Task: estimate the r2SCAN result for CsCN₅ in P2₁/c.
Answer: averaged Cs self-IFC 28 N/m, averaged C self-IFC 801 N/m and averaged N self-IFC 570 N/m

Task: estimate the r2SCAN result for pyrite cobalt disulfide.
Answer: averaged Co self-IFC 163 N/m and averaged S self-IFC 177 N/m